Task: estimate the r2SCAN+rVV10 result for TlCuMnTe2 [I-4m2, #119].
Answer: D_calc 7.33 g/cc, decomposition energy (negative if stable) -19 meV atom⁻¹ and cohesive energy Ec 3.36 eV/atom